Task: estimate the r2SCAN+rVV10 result for C2H6OS (P2_1/c).
Answer: C 2p electron count per atom (filled states) 3.4, occupied C 2p band centre relative to the VBM -5.13 eV, H 1s electron count per atom (filled states) 0.6, occupied H 1s band centre relative to the VBM -5.33 eV, O 2p electron count per atom (filled states) 4.9 and occupied O 2p band centre relative to the VBM -2.72 eV